- amorphous Si3N4 with 4.3×10¹⁴ cm⁻² NH2 and 4.3×10¹⁴ cm⁻² NH, reaction N-[C4H8O]* + Hf(OtBu)4 → N-Hf(OtBu)3* + [C4H8O]OtBu* (Hf(OtBu)4 = tetrakis(tert-butoxo)hafnium) at a full inhibitor layer of butanal (bound by butanal → C4H8O*; 0.9 per nm²), supercell area of 1.16 nm²: optB88-vdW//r2SCAN+rVV10 (remark: not checked against measurements; a higher saddle may lie on the way; an unconfirmed saddle; crowded by its periodic images; its edge-sharing tetrahedra may be unusually reactive; one patch of a glass that a learned potential made; the slab has a lower form) surface reaction barrier starting from the adsorbed state 2.54 eV
- Si(001)-(2×1):H with rebonded SB steps, reaction GeH4(g) + H* → GeH3* + H2(g) (exchange with a surface group; the molecule's Ge atom gives one of its own H atoms to the leaving group, and takes the surface's) at a surface Si atom that is rebonded to a step, surface supercell of 4.73 nm²: r2SCAN+rVV10 (remark: not checked against measurements) barrier height referenced to the adsorbed state 2.03 eV, apparent barrier referenced to separated reactants 1.82 eV, activation energy of the reverse reaction starting from the adsorbed products 2.11 eV, Ea,overall incl. desorption (largest energy increase from any state to a later one) 2.03 eV
- (2×1) Ge(100) with one hydrogen atom chemisorbed on each atom of the surface dimers, etch step (*Ge)2(*GeH)GeH + HF(g) → (*Ge)2(*GeH)GeF + H2(g) (HF replacing H), in-plane cell area of 1.28 nm²: HSE06-D3(BJ)//r2SCAN+rVV10 (remark: r2SCAN+rVV10 missed its lab check on barriers) E_act (adsorbed reactants → TS) 1.58 eV, ΔE‡ measured from the separated reactants 1.39 eV, reverse barrier height measured from the adsorbed product state 1.68 eV
- clean AlN(10-10) surface, etch step *AlCl2 + Cl2(g) → *AlCl2-Cl + Cl (on 1 Al and 1 N) (Cl2 splitting its Cl-Cl bond; once the site has reacted with 2 Cl2), cell area 0.93 nm²: HSE06-D3(BJ)//r2SCAN+rVV10 (remark: not checked against measurements; a barrierless path may exist; a higher saddle may lie on the way; a lower path may exist; the saddle covers only a later part of the step) energy barrier from the start of the reaction path 0.15 eV, energy of the TS referenced to the separated reactants -3.23 eV
- Nb(110) with 4.9 Cl per nm² on its terrace, etch step *NbOCl + *Cl → NbOCl2(g) (the Nb is an adatom, and takes Cl from the terrace), 1.23 nm² cell: rev-vdW-DF2//r2SCAN+rVV10 (remark: not checked against measurements; the saddle may be that of another motion) energy barrier 0.63 eV, Ea,rev (from the adsorbed products) 0.21 eV
- amorphous SiO2 surface with an OH density of 4.1 nm⁻², reaction O-H* + Ru(PhEt)(Et-chd) → O-Ru(Et-chd)(PhEt·H)* (Ru(PhEt)(Et-chd) = (1-ethyl-1,4-cyclohexadiene)(ethylbenzene)ruthenium), supercell area of 1.45 nm²: optB88-vdW//r2SCAN+rVV10 (remark: r2SCAN+rVV10 missed its lab check on barriers; a lower path may exist; an approximate top, which may be no true saddle; one patch of a glass that a learned potential made; the adsorbed and transition states count from slightly different forms of the surface; the slab has a lower form) surface reaction barrier starting from the adsorbed state 1.17 eV
- hydrogen-passivated Si0.5Ge0.5(100)-2×1 surface with a single H bonded to every dimer atom, etch step (*Ge)(*GeH)(*Si)SiH + H2O(g) → (*GeH)(*Si)SiH(OH) + *GeH (H2O breaking the Si-Ge back bond), 1.22 nm² surface cell, reaction at Si breaking its 2.40 Å bond, initial-state bond distances 1.49 Å (H), 2.36 Å (Si), 2.40 Å (Ge) and 2.45 Å (Ge): RPBE//r2SCAN+rVV10 (remark: r2SCAN+rVV10 missed its lab check on barriers; one random arrangement of the alloy) E_act (adsorbed reactants → TS) 1.46 eV, ΔE‡ measured from the separated reactants 1.54 eV, reverse activation barrier 1.02 eV, overall activation energy (maximum energy increase from any state to any subsequent state) 1.54 eV
- amorphous InGaZnO4 surface with an OH density of 6.9 nm⁻², reaction O-In(acac)2* + H2O → O-In(OH)(acac)* + Hacac (co-reactant's ligand exchange; following O-H* + In(acac)3 → O-In(acac)2* + Hacac; the grafted In is bonded to two O of the surface), surface supercell of 1.16 nm²: ωB97M-V//r2SCAN+rVV10 (remark: r2SCAN+rVV10 missed its lab check on barriers; a higher saddle may lie on the way; one patch of a glass that a learned potential made) barrier height referenced to the adsorbed state 1.04 eV, apparent barrier referenced to separated reactants 0.12 eV, reverse barrier from an intermediate 0.12 eV, Ea,overall incl. desorption (largest energy increase from any state to a later one) 2.25 eV
- TiN(111) with a full monolayer of O at the next-layer N lattice sites and 1/3 ML H bonded to O, reaction O-H* + HfCpCl3 → O-Hf(C5H5)Cl2* + HCl (HfCpCl3 = trichloro(cyclopentadienyl)hafnium), supercell area of 0.93 nm²: optB88-vdW//r2SCAN+rVV10 (remark: r2SCAN+rVV10 missed its lab check on barriers; a lower path may exist; other bonds change too) surface reaction barrier starting from the adsorbed state 0.82 eV, transition-state energy referenced to the reactants at infinite separation -0.19 eV
- hydroxylated β-Ga2O3(010), with 5.8 terminal OH and 5.8 bridging OH per nm², reaction O-H* + TiCl4 → O-TiCl3* + HCl (first ligand exchange), 1.37 nm² cell: RPBE//r2SCAN+rVV10 (remark: r2SCAN+rVV10 missed its lab check on barriers; other bonds change too) reaction barrier starting from an intermediate, E_act 0.58 eV, apparent barrier referenced to separated reactants 0.34 eV, reverse barrier from an intermediate 0.63 eV, Ea,overall incl. desorption (largest energy increase from any state to a later one) 0.58 eV
- a-SiOC (9 at.% C, H-free, Si42C10O64 supercell), reaction Si-O + HCl → Si-Cl + H-O of one molecule with one Si-O bond, reaction at the bond whose TS lies lowest of those examined: r2SCAN+rVV10 (remark: barely checked against measurements; the glass is a bond-switching model; probably about 0.2 eV too low, to judge by coupled cluster on molecules) transition-state energy above the molecule's lowest state beside the bond 0.66 eV
- GaAs(100)-(2×2), ending in As dimers with one H each, etch step *AsH + HBr(g) → Br (on 2 Ga) + *AsH-H (HBr splitting its H-Br bond), cell area 1.28 nm²: r2SCAN+rVV10 (remark: not checked against measurements) E(TS) − E(adsorbed state) 0.73 eV, energy of the TS referenced to the separated reactants 0.37 eV, reverse activation barrier, Ea,rev 1.23 eV, overall energy barrier (largest energy rise from any state to any later state) 0.73 eV
- amorphous HfO2 surface with an OH density of 6.7 nm⁻², reaction C2F3O2* + H* → CF3COOH at a full inhibitor layer of CF3COOH (bound by CF3COOH + OH* → C2O2F3* + H2O; 4.2 per nm²), supercell area of 1.19 nm²: HSE06-D3(BJ)//r2SCAN+rVV10 (remark: r2SCAN+rVV10 missed its lab check on layers' densities and losses; one patch of a glass that a learned potential made) reaction barrier 1.59 eV, reaction energy with products at infinite separation 1.50 eV
- amorphous Ta2O5 surface with an OH density of 4.7 nm⁻², reaction O-H* + AlMe2(OiPr) → O-AlMe(OiPr)* + CH4 (first ligand exchange), surface supercell of 1.27 nm²: rev-vdW-DF2//r2SCAN+rVV10 (remark: r2SCAN+rVV10 missed its lab check on barriers; one patch of a glass that a learned potential made; the saddle covers only part of the step) barrier height referenced to the adsorbed state 0.57 eV, apparent barrier referenced to separated reactants -1.68 eV, activation energy of the reverse reaction starting from the adsorbed products 1.74 eV
- CuCl(110), ligand transfer Cl* + CF3COOH → CF3COO* + HCl, which hands CF3COO to a top Cu atom (originally bonded to 3 Cl), 1.60 nm² cell: RPBE//r2SCAN+rVV10 (remark: r2SCAN+rVV10 missed its lab check on barriers; no saddle was found; the ligand ends on another atom; the whole slab distorted, so it may not be the real surface) E(TS) − E(adsorbed state) 0.63 eV
- hydroxylated monoclinic ZrO2(-111) with 4.5 bridging OH nm⁻², reaction MoO2Br2 → MoO2Br* + Br*, supercell area of 1.33 nm²: optB88-vdW//r2SCAN+rVV10 (remark: r2SCAN+rVV10 missed its lab check on barriers; an approximate top, which may be no true saddle; an unconfirmed saddle; includes a rearrangement of the surface; the adsorbed molecule has a nearly broken bond) surface reaction barrier starting from the adsorbed state 0.03 eV
- GaN(10-10) clean surface, reaction Ga(CH3)3(g) → Ga(CH3)2* + CH3* (dissociative adsorption; Ga(CH3)2 goes to the N atom and CH3 to the Al atom) at two bonded surface atoms (bare Al and bare N), surface supercell of 1.32 nm²: r2SCAN+rVV10 (remark: this method missed its lab check on barriers; no saddle was found) energy barrier measured from the start of the path 0.00 eV
- otherwise clean Si(001)-2×1, with one C atom in the nearest like top site that isn't bonded to the site, reaction H* + H* → H2(g) (recombinative desorption) at neighbouring atoms of two dimers in one row (Si-H and Si-H), 2.36 nm² cell: rev-vdW-DF2//r2SCAN+rVV10 (remark: r2SCAN+rVV10 missed its lab check on barriers; a bare dimer is flat rather than buckled in some state; a state with two lone dangling bonds may have a lower, spin-polarized form) activation energy Ea 2.01 eV, activation energy of the reverse reaction starting from the adsorbed products 0.10 eV
- InP(110) clean surface, reaction HfCl4 → HfCl3* + Cl* (dissociative adsorption), surface supercell of 1.47 nm²: RPBE//r2SCAN+rVV10 (remark: r2SCAN+rVV10 missed its lab check on barriers) barrier height referenced to the adsorbed state 0.41 eV, apparent barrier referenced to separated reactants 0.35 eV, barrier for the reverse reaction 0.05 eV
- bare WC(0001), ending in W, reaction H2 → H* + H*, 0.88 nm² cell: rev-vdW-DF2//r2SCAN+rVV10 (remark: r2SCAN+rVV10 missed its lab check on barriers) surface reaction barrier starting from the adsorbed state 0.19 eV, transition-state energy referenced to the reactants at infinite separation -0.26 eV
- fluorinated rutile GeO2(110), with 5.6 terminal F and 5.6 bridging F per nm², etch step *GeF2 + HCl(g) → *GeF2-Cl + H (on 1 O) (HCl splitting its H-Cl bond), at a site with one Ge that starts bonded to O at 1.84, O at 1.84, O at 1.86, O at 1.86, F at 1.92 and F at 1.92 Å, 1.07 nm² cell: HSE06-D3(BJ)//r2SCAN+rVV10 (remark: not checked against measurements; sensitive to the slab's thickness) E_act (adsorbed reactants → TS) 2.47 eV, ΔE‡ measured from the separated reactants 2.19 eV
- amorphous Al2O3 surface with an OH density of 7.2 nm⁻², reaction Si(nBu)(OH)3 → C4H11O3Si* + H* (by O-H scission; Si(nBu)(OH)3 = butyltrihydroxysilane), supercell area of 1.11 nm²: HSE06-D3(BJ)//r2SCAN+rVV10 (remark: r2SCAN+rVV10 missed its lab check on barriers; crowded by its periodic images; one patch of a glass that a learned potential made; the slab has a lower form) surface reaction barrier starting from the adsorbed state 0.57 eV, transition-state energy referenced to the reactants at infinite separation -1.48 eV
- amorphous TiO2, reaction Ti-O + HF → Ti-F + H-O of one molecule with one Ti-O bond, at one 1.78 Å bond picked for a low transition state, with the attacked Ti bonded to 5 O, and the leaving O to 2 Ti at an angle of 131° to the bond: r2SCAN+rVV10 (remark: barely checked against measurements; a learned potential made the glass; other bonds change too; probably about 0.2 eV too low, to judge by coupled cluster on molecules; the search is unsure in glasses with a metal; includes the molecule's move from another atom, where it may react more easily; the attacked bond doesn't fully break) transition-state energy above the molecule's lowest state beside the bond 0.14 eV
- clean W(110) surface, reaction SiMe2(nOct)(NMe2) → SiMe2(nOct)* + NMe2* (SiMe2(nOct)(NMe2) = (dimethylamino)dimethyl(octyl)silane), supercell area of 1.48 nm²: rev-vdW-DF2//r2SCAN+rVV10 (remark: r2SCAN+rVV10 missed its lab check on barriers; a lower path may exist; crowded by its periodic images) surface reaction barrier starting from the adsorbed state 0.74 eV, transition-state energy referenced to the reactants at infinite separation -1.16 eV